- beta-Ga2O3 [C2/m, no. 12], V_{Ga}-N_{O} associate, charge +3, spin 1/2, on the Ga site with 4 O at a mean 1.84 Å and the O site with 3 Ga at a mean 1.91 Å, about Cs symmetry, nucleus: O with 1 N at 1.33 Å and 1 Ga at 1.98 Å, 1.33 Å from the atom with the most spin, mean of 2 alike: r²SCAN on HSE06 geometries C_Q(¹⁷O) -14.6 MHz, net spin within the atom's Voronoi cell 0.155 electrons
- m-ZrO2, O_{i}-H_{i} associate, charge 0, spin 1/2, about C1 symmetry, nucleus: O with 1 O at 2.04 Å, 3 Zr at 2.20 to 2.22 Å and 1 H at 2.31 Å, with the most spin: r²SCAN on HSE06 geometries (remark: this charge is never the stable one) C_Q(¹⁷O) -9.61 MHz, net spin within the atom's Voronoi cell 0.652 electrons
- ZnO, N_{O}-N_{O} associate, charge +1, spin 1/2, about C1 symmetry, nucleus: O with 4 Zn at 1.92 to 1.98 Å, 3.82 Å from the atom with the most spin: PBEsol on HSE06 geometries (remark: this charge is never the stable one; the sign means little, as η is near 1) C_Q(¹⁷O) 0.80 MHz
- sapphire (Al2O3), point defect Fe_{i}, charge 0, spin 1, about S6 symmetry, nucleus: O with 4 Al at 1.86 to 1.98 Å, 4.65 Å from the atom with the most spin, mean of 6 alike: r²SCAN on HSE06 geometries C_Q(¹⁷O) 2.25 MHz, net spin within the atom's Voronoi cell 0.001 electrons
- InGaZnO4 [P2/m, no. 10], V_{In}-W_{In} associate, Ga and Zn ordered in rows, charge +2, spin 1, on the In site with 6 O at a mean 2.19 Å and the In site with 6 O at a mean 2.19 Å, about C2 symmetry, nucleus: O with 2 Ga at 1.87 to 2.20 Å and 2 Zn at 1.97 Å, 2.94 Å from the atom with the most spin, mean of 2 alike: DD-PBE0 on HSE06 geometries (remark: the sign means little, as η is near 1) C_Q(¹⁷O) 2.52 MHz
- baddeleyite-type HfO2, point defect Co_{Hf}, charge +1, spin 1, about C1 symmetry, nucleus: O with 1 Co at 1.89 Å and 3 Hf at 2.18 to 2.30 Å, 1.89 Å from the atom with the most spin: r²SCAN on HSE06 geometries (remark: a lower, rearranged state exists; the ground state is unsure) C_Q(¹⁷O) -6.12 MHz, net spin within the atom's Voronoi cell -0.024 electrons
- alpha-quartz SiO2 [P3221], N on O's site next to interstitial Cu, charge +1, spin 1/2, about C1 symmetry, nucleus: O with 2 Si at 1.64 to 1.67 Å and 1 Cu at 2.20 Å, 2.2 Å from the atom with the most spin: PBEsol on HSE06 geometries (remark: the sign means little, as η is near 1) C_Q(¹⁷O) -4.43 MHz
- bixbyite In2O3, V_{In}-Sn_{In} associate, charge -1, spin 1/2, on the In site with 6 O at a mean 2.18 Å and the In site with 6 O at a mean 2.19 Å, about C1 symmetry, nucleus: O with 3 In at 2.20 to 2.28 Å, with the most spin: r²SCAN on HSE06 geometries (remark: this charge is never the stable one) C_Q(¹⁷O) -11.8 MHz, net spin within the atom's Voronoi cell 0.754 electrons
- sinoite (Si2N2O), V_{O}-B_{Si} associate, charge 0, spin 1/2, about C1 symmetry, nucleus: O with 2 Si at 1.62 Å, 4.21 Å from the atom with the most spin: r²SCAN on HSE06 geometries C_Q(¹⁷O) -5.11 MHz, net spin within the atom's Voronoi cell 0.005 electrons
- anatase (TiO2), point defect Cu_{Ti}, charge -1, spin 1, about D2d symmetry, nucleus: O with 2 Ti at 1.88 to 1.94 Å and 1 Cu at 1.96 Å, 1.96 Å from the atom with the most spin, mean of 4 alike: r²SCAN on HSE06 geometries C_Q(¹⁷O) -3.40 MHz, net spin within the atom's Voronoi cell 0.123 electrons
- hafnon (HfSiO4), point defect Al_{Si}, charge +1, spin 1, about C2 symmetry, nucleus: O with 1 Si at 1.63 Å and 2 Hf at 2.13 to 2.27 Å, 2.77 Å from the atom with the most spin, mean of 2 alike: r²SCAN on HSE06 geometries (remark: a lower, rearranged state exists) C_Q(¹⁷O) -2.24 MHz, net spin within the atom's Voronoi cell 0.049 electrons
- tetragonal rutile SnO2, V_{Sn}-V_{O} associate, charge -1, spin 1/2, about C1 symmetry, nucleus: O with 2 Sn at 2.07 to 2.09 Å, with the most spin: r²SCAN on HSE06 geometries C_Q(¹⁷O) -13.0 MHz, net spin within the atom's Voronoi cell 0.852 electrons